Simulation summary

Task: estimate the optB88-vdW//rev-vdW-DF2 result for cleavage of nitrogen from surface-bound CCN, with C2 and N both staying adsorbed, on Al₃Ta(110) terminated by aluminum (remark: not checked against measurements).
Answer: reaction energy (each species adsorbed separately) 0.31 eV

Q: What does rev-vdW-DF2 give for the elementary step BH₃* → BH₂* + H* on F-covered Mo(110) with 10.7 preadsorbed F atoms per nm² (1.12 nm² cell) (remark: not checked against measurements; the layer rearranges into a higher form than its reference, and a lower one may exist; the layer has a lower arrangement that the search missed)?
A: The reaction energy (each species adsorbed separately) is -0.31 eV.

Task: estimate the r2SCAN+rVV10 result for the etch step (*Ge)2(*SiF)SiF + F2(g) → (*Ge)2SiF2 + *SiF2 (F2 breaking the Si-Si dimer bond; Ge in place of two of the site's Si neighbours) on Si(100)-(2×1), with one F on each dimer atom (1.18 nm² cell) (remark: not checked against measurements).
Answer: reaction energy (from the separated reactants to the product) -8.57 eV

Task: estimate the rev-vdW-DF2//r2SCAN+rVV10 result for the reaction [C2H3O2]* + HfCp2Cl2 → Cl* + [C2H3O2]Hf(C5H5)2Cl* (HfCp2Cl2 = dichlorobis(cyclopentadienyl)hafnium) at a full inhibitor layer of acetic acid (bound by AcOH → C2H3O2* + ½ H2; 6.7 per nm²) on bare copper(111) (1.48 nm² cell) (remark: not checked against measurements; a surface atom is drawn up, over an unknown barrier).
Answer: reaction energy (from the separated reactants to the adsorbed products) 0.71 eV

Q: What does r2SCAN+rVV10 give for the reaction C5H7O2* + H* → Hacac at a full inhibitor layer of acetylacetone (enol) (bound by Hacac + OH* → C5H7O2* + H2O; 3.1 per nm²) on amorphous Ta₂O₅ with 4.7 OH per 100 Å² of surface (1.27 nm² cell) (remark: this method missed its lab check on layers' densities and losses; one patch of a glass that a learned potential made; other bonds change too; the gaseous product is hardly bound there; the slab has a lower form)?
A: The reaction energy (to the adsorbed products) is 1.16 eV.

Task: estimate the ωB97M-V//r2SCAN+rVV10 result for the reaction O-H* + O-ZnEt* → (O)2Zn* + C2H6 (later ligand exchange; following O-H* + ZnEt2 → O-ZnEt* + C2H6; the grafted Zn is bonded to two O of the surface) on amorphous InGaZnO₄ with 6.9×10¹⁴ OH/cm² (1.16 nm² cell) (remark: not checked against measurements; one patch of a glass that a learned potential made).
Answer: reaction energy (to the separated products, at the best site found) 1.20 eV

Task: estimate the rev-vdW-DF2 result for Ru(CH₂CHCHCH₂)* + O* → Ru(CH₂CHCHCH)* + OH* on Ru(0001) (remark: this method puts whole depositions too far uphill).
Answer: reaction energy (each species adsorbed separately) 0.45 eV

Task: estimate the optB88-vdW//rev-vdW-DF2 result for the surface reaction ScBr₃(ads) + AlCl₂(ads) → AlBrCl₂(ads) + ScBr₂(ads) on Al/Sc-terminated Al₃Sc(111) (remark: this method puts whole depositions too far uphill).
Answer: reaction energy (each species adsorbed separately) 0.88 eV

Task: estimate the rev-vdW-DF2//r2SCAN+rVV10 result for the etch step (*Ge)2(*GeH)GeH + F(g) → (*Ge)2(*GeH)Ge• + HF(g) (F• taking H) on Ge(100)-(2×1):H with one H per dimer atom (1.28 nm² cell) (remark: not checked against measurements).
Answer: reaction energy (from the separated reactants to the separated products) -3.13 eV, reaction energy (from the separated reactants to the adsorbed products, before desorption) -3.28 eV and desorption energy of the gaseous product 0.16 eV

Q: What does HSE06-D3(BJ)//r2SCAN+rVV10 give for the reaction [C4H12NSi]* + Ru(tmm)(CO)3 → [C4H12NSi]Ru(tmm)(CO)2* + CO (Ru(tmm)(CO)3 = tricarbonyl(trimethylenemethane)ruthenium) at a full inhibitor layer of bis(dimethylamino)dimethylsilane (bound by SiMe2(NMe2)2 + H* → SiC4H12N* + C2H7N; 2.0 per nm²) on β-Si₃N₄(0001) with 6.0 × 10¹⁴ cm⁻² OH and 6.0 × 10¹⁴ cm⁻² NH (1.50 nm² cell) (remark: not checked against measurements; the slab has a lower form)?
A: The reaction energy (from the separated reactants to the adsorbed products) is 0.74 eV and the reaction energy (from the separated reactants to the separated products) is 0.88 eV.

Q: What does rev-vdW-DF2 give for the reaction SiH* → H* + Si* on Si-terminated TaSi2(10-12) (remark: not checked against measurements)?
A: The reaction energy (each species adsorbed separately) is 0.02 eV.

Q: What does RPBE//rev-vdW-DF2 give for the reaction SiCH2CHCH2* → CH2CHCH2* + Si* on Si-terminated MnP-type RhSi(011) (axes b < a < c) (remark: not checked against measurements)?
A: The reaction energy (each species adsorbed separately) is 0.04 eV.